{"compound": "amorphous Al₂O₃ on an amorphous InGaZn₄O₇ substrate", "system": "Zn atom (bonded to 6 O at 1.93 to 2.29 Å; 0.1 Å into the amorphous Al2O3 from the interface) in a stack", "method": "DFT-HSE06", "remark": "one small model of the interface", "IAO partial charge on Zn in the ground state [e]": 1.56}
{"compound": "amorphous HfO2 on amorphous InGaZnO4", "system": "Zn atom (bonded to 5 O at 1.92 to 2.23 Å; 0.3 Å into the amorphous InGaZnO4 from the interface) in a stack", "method": "DFT-HSE06", "remark": "one small model of the interface", "IAO partial charge on Zn in the ground state [e]": 1.53}
{"compound": "amorphous Al₂O₃ on an amorphous In₃GaZn₂O₈ substrate", "system": "Zn atom (bonded to 2 O at 1.92 to 2.04 Å and 1 In at 2.60 Å; 1.5 Å from the defect's centre; 2.5 Å into the amorphous In3GaZn2O8 from the interface) at an O vacancy (charge 0; 2.8 Å into the amorphous In3GaZn2O8 from the interface) in a stack", "method": "DFT-HSE06", "remark": "one small model of the interface; includes a wider rearrangement of the stack", "IAO partial charge on Zn in the ground state [e]": 1.21}